Simulation summary

At the r2SCAN level, Hf4C2Se (space group R-3m, #166) shows an E_f of -1.03 eV/atom.
According to r2SCAN+rVV10, Rb2NaLiTe2 (space group Ibam, #72) has an E_f of -1.22 eV/atom.
At the r2SCAN+U level, Cu2ZnTeO6 (space group C2/c) shows an E_f of -1.12 eV/atom.
According to r2SCAN, Pt8Si2B (space group C2/m, #12) has an E_f of -0.47 eV/atom.
According to r2SCAN+U+rVV10, Ca2PbCoCl8 (space group P2/m, #10) has an E_f of -1.92 eV/atom.
According to r2SCAN, NbMo2Fe9 (space group R-3m, #166) has an E_f of 0.17 eV/atom.
At the r2SCAN level, Ca8Mg2Pt (space group C2/m, #12) shows an E_f of -0.21 eV/atom.
At the r2SCAN+rVV10 level, C16H12N2S (space group P-1) shows an E_f of 0.06 eV/atom.
At the r2SCAN level, Ba2Au6Ge (space group P-3m1) shows an E_f of -0.51 eV/atom.
According to r2SCAN+rVV10, Tb3SiBr3 (space group I4132, #214) has an E_f of -1.62 eV/atom.
At the r2SCAN+rVV10 level, K3BSe3 (space group C2/c, #15) shows an E_f of -1.07 eV/atom.
At the r2SCAN level, Mg17AgAl11 (space group Cm, #8) shows an E_f of -0.03 eV/atom.
According to r2SCAN, Sc3TiP4 (space group Cmmm) has an E_f of -1.57 eV/atom.
According to r2SCAN, BaSbS2F (space group P4/nmm, #129) has an E_f of -1.89 eV/atom.
At the r2SCAN level, Ca3Pd5Ga6 (space group Pmmn, #59) shows an E_f of -0.73 eV/atom.
According to r2SCAN, CsTa(AsO4)2 (space group C2/m) has an E_f of -2.01 eV/atom.
According to r2SCAN, MnSbS2 (space group R-3m, #166) has an E_f of -0.54 eV/atom.
At the r2SCAN+rVV10 level, LaAlTe3 (space group Pnma, #62) shows an E_f of -1.13 eV/atom.
According to r2SCAN+rVV10, HfZr3Se8 (space group R-3m) has an E_f of -1.55 eV/atom.
According to r2SCAN, Li8GdO6 (space group R-3, #148) has an E_f of -2.14 eV/atom.
At the r2SCAN level, ZrTi5Ru4 (space group P4/mmm) shows an E_f of -0.65 eV/atom.
According to r2SCAN, SrMgSn (space group P-62m, #189) has an E_f of -0.64 eV/atom.
According to r2SCAN, Ba6Sr2RhPt (space group Fm-3m, #225) has an E_f of -0.28 eV/atom.
At the r2SCAN level, Y3Cu9Al2 (space group Immm, #71) shows an E_f of -0.28 eV/atom.